When S substituting for O (site 2 of 2) in 9R-BaRuO3 (R-3m) (1 in 18) is calculated with WC, the D(E) averaged from about 0.4 eV below to about 0.4 eV above EF is 0.606 states/eV per atom.